DFT results

Q: What does r²SCAN+D3 give for Nb6C3P2SI [No. 160]?
A: The volume is 15.1 Å³ per atom.